DFT results

We ran ωB97X-D3(BJ) on the gas-phase proton-transfer reaction Al(CH3)3 + HBr → Al(CH3)2Br + CH4 and found that its Al-C distance (reacting bond in the first reactant) is 1.96 Å, its Al-C Mayer bond order (reacting bond in the first reactant) is 1.05, its Hirshfeld charge on the Al in the first reactant is 0.59 e, its H-Br distance (reacting bond in the second reactant) is 1.42 Å and its H-Br Mayer bond order (reacting bond in the second reactant) is 0.99.